rVV10 run on VSnTaS6 (P3m1, trigonal) finished: net moment = 0.12 μB per atom
PBEsol run on Ni3Cu2 (R-3m, rhombohedral), at 8 gigapascals finished: net moment = 0.23 μB per atom